Crystal & System & Functional & Remark & log10 of the pseudo-first-order rate constant in s⁻¹ per free site, from the gas at 1 Torr and 25 °C & log10 of the pseudo-first-order rate constant in s⁻¹ per free site, from the gas at 1 Torr and 250 °C & log10 of the pseudo-first-order rate constant in s⁻¹ per free site, from the gas at 1 Torr and 600 °C & log10 of the kinetic constant in s⁻¹ for the adsorbed molecule passing over the barrier at 25 °C & log10 of the kinetic constant in s⁻¹ for the adsorbed molecule passing over the barrier at 250 °C \\
\hline
Si(100)(2×1)-H, one H atop each dimer atom & etch step (*Si)2(*SiH)SiH + HF(g) → (*Si)2SiHF + *SiH2 (HF breaking the Si-Si dimer bond), 1.18 nm² cell & transition-state theory on r2SCAN+rVV10 & this method missed its lab check on barriers & -18.4 & -9.0 & -3.9 & -12.7 & -2.0 \\